According to r²SCAN, BaSO4 [P21/c] has a Bader partial charge averaged over Ba sites of 1.72 e, a Bader partial charge averaged over S sites of 4.07 e and a Bader partial charge averaged over O sites of -1.45 e.